compound & system & method & remark & binding energy of occupied level 1 (counted from the highest, with levels of like energy grouped) [eV] & binding energy of occupied level 2 (counted from the highest, with levels of like energy grouped) [eV] & binding energy of occupied level 3 (counted from the highest, with levels of like energy grouped) [eV] & binding energy of occupied level 4 (counted from the highest, with levels of like energy grouped) [eV] & binding energy of occupied level 5 (counted from the highest, with levels of like energy grouped) [eV] & binding energy of occupied level 6 (counted from the highest, with levels of like energy grouped) [eV] \\
\hline
gaseous FeOBr & name: bromooxoiron & G0W0@ωB97X-D3(BJ)//ωB97X-D3(BJ) & not checked against measurements & 10.7 & 10.8 & 11.6 & 11.7 & 12.0 & 12.1 \\